| formula | system | theory | core-level Ir 4f7/2 binding energy (from the Fermi level, calibrated to one measured line) [eV] | core-level Ir 4f7/2 binding-energy shift (relative to the substrate's own line) [eV] | initial-state part of the Ir 4f7/2 shift (relative to the substrate's own line) [eV] | final-state (screening) part of the Ir 4f7/2 shift (relative to the substrate's own line) [eV] |
|---|---|---|---|---|---|---|
| Ir(111) with a quarter monolayer of O adsorbed at fcc hollows in a (2×2) pattern | surface Ir atom (bonded to 9 Ir, and to N of the adsorbate; 1.2 Å below the adsorbate-free surface's top heavy atom) beside adsorbed atomic N, θ = 0.98 nm⁻² | r2SCAN ΔSCF on r2SCAN+rVV10 geometries | 60.57 | -0.24 | -0.33 | 0.09 |